First-principles data

According to PET-OMat-S (machine-learned potential), Mn$_6$CoPtNi$_4$ [Amm2] has an arithmetic mean of the Voigt and Reuss shear moduli of 55.75 GPa, a polycrystalline Young's modulus (Hill) of 150.8 GPa, an isotropic Poisson ratio (VRH) of 0.353, a polycrystalline longitudinal sound velocity of 5.254 km s⁻¹, a polycrystalline shear wave velocity of 2.505 km s⁻¹ and a Debye characteristic temperature from elastic data of 359.1 K.
According to r2SCAN meta-GGA, Hf$_2$Ge [I4/mcm] (+1.6% equibiaxial strain in (110)) has an a-axis lattice constant of 6.618 Å, a unit cell dimension c of 5.379 Å, a calculated density of 12.12 g/cm3, an average nearest-neighbor distance of 2.789 Å, a minimum first-shell distance around Hf of 2.822 Å and a maximum first-shell bond length around hafnium of 3.583 Å. Experiment gives unstrained Hf2Ge (CuAl2 type, I4/mcm) a = 6.58, c = 5.37 Å.